Computed values

Lu3O (lutetium oxide) (space group P6_3/mcm, #193), +1.6% biaxial strain in the (10-10) plane, other dimensions held / PET-OMat-S (machine-learned potential) / strain energy 5.340 meV per atom / average in-plane stress (tensile positive) 2.369 GPa
intermetallic Y3PdZn2 (space group P4/mmm, #123), -1.2% uniaxial strain along [001] / PET-OMat-S (machine-learned potential) / strain energy 0.702 meV per atom / stress along the uniaxial loading direction (positive for tension) -0.857 GPa
Mn3Ge (manganese germanide) (space group Pm-3m, #221), +1.5% shear strain between [001] and [110] / SevenNet-l3i5 (machine-learned potential) / strain energy 0.835 meV per atom / shearing stress 1.461 GPa
TaVIr10 (space group Imm2), +3.6% biaxial strain in the (001) plane / PET-OMat-S (machine-learned potential) / strain energy 64.84 meV per atom / average in-plane stress (tensile positive) 18.60 GPa
Hg3Be5S7Se (space group P3m1, #156), +2.4% biaxial strain in the (10-10) plane, other dimensions held / PBEsol / strain energy 11.84 meV per atom / average in-plane stress (tensile positive) 4.202 GPa
Mg2SnSe4 (space group Fd-3m), +1.6% biaxial strain in the (001) plane, other dimensions held / PET-OMAD-S+D3(BJ) (machine-learned potential) / strain energy 4.855 meV per atom / average in-plane stress (tensile positive) 1.988 GPa
InAl2As3 (space group Imm2), -1% uniaxial strain along [001] / SevenNet-0 (machine-learned potential) / strain energy 0.390 meV per atom / stress along the uniaxial loading direction (positive for tension) -0.490 GPa
Li2CaAg2As2 (lithium calcium silver arsenide) (space group R-3m, #166), +1.5% uniaxial strain along [0001], other dimensions held / PET-MAD-S 1.6 (machine-learned potential) / strain energy 1.022 meV per atom / stress along the uniaxial loading direction (positive for tension) 1.169 GPa
intermetallic Nb15V (space group Cmmm, #65), +6.75% shear strain between [001] and [100] / GFN1-xTB (tight binding) / strain energy 12.39 meV per atom / shearing stress 3.579 GPa
CrCo2 (space group Cmcm), +2% biaxial strain in the (001) plane / PET-OMat-S (machine-learned potential) / strain energy 11.50 meV per atom / average in-plane stress (tensile positive) 8.388 GPa
Pb3Mg2Se5 (lead magnesium selenide) (space group R-3m, #166), +2% biaxial strain in the (11-20) plane, other dimensions held / r2SCAN / strain energy 7.998 meV per atom / average in-plane stress (tensile positive) 2.413 GPa
intermetallic MnPt7 (space group I4/mmm, #139), +1.5% uniaxial strain along [001] / PBEsol (remark: doubtful: the k-mesh, or the interpolation on it, may be too coarse) / strain energy 1.962 meV per atom / stress along the uniaxial loading direction (positive for tension) 2.880 GPa
Ta4Os2NiPdSn4 (space group I-4, #82), +3% biaxial strain in the (001) plane / PBEsol / strain energy 27.89 meV per atom / average in-plane stress (tensile positive) 7.588 GPa
Zr2Hf2PtSe10 (zirconium hafnium platinum selenide) (space group P3m1, #156), +1.5% uniaxial strain along [11-20], other dimensions held / rev-vdW-DF2 / strain energy 1.913 meV per atom / stress along the uniaxial loading direction (positive for tension) 1.736 GPa
Cu2ZnGeTe4 (space group I-42m), -0.5% biaxial strain in the (110) plane / PBEsol / strain energy 0.633 meV per atom / average in-plane stress (tensile positive) -0.509 GPa
NbAu2 (space group P6/mmm), -1.5% biaxial strain in the (11-20) plane / PET-MAD-S 1.6 (machine-learned potential) / strain energy 7.062 meV per atom / average in-plane stress (tensile positive) -4.460 GPa